Calculations on a slab model of the orthorhombic Pca21 ZrO₂ (100) surface (free-standing, 4 cation layers) (polar c axis, coverage of 2 H₂O per 26 Å² on each face) with r2SCAN+rVV10 (remark: not checked against measurements) yield an average cation Bader charge in cation layer 1 from the surface (averaged over both surfaces) of 2.67 e and an average cation Bader charge in cation layer 2 from the surface (averaged over both surfaces) of 2.68 e.
With r2SCAN+rVV10, we obtain for a free-standing (100) film of 7 cation layers cut from tetragonal (P42/nmc) HfO2 (indexed on a 3.6 × 3.6 × 5.2 Å cell, bare) (remark: not checked against measurements) an average cation Bader charge in cation layer 1 from the surface (averaged over both surfaces) of 2.60 e, an average cation Bader charge in cation layer 2 from the surface (averaged over both surfaces) of 2.65 e, an average cation Bader charge in cation layer 3 from the surface (averaged over both surfaces) of 2.65 e and an average cation Bader charge in cation layer 4 from the surface (averaged over both surfaces) of 2.69 e.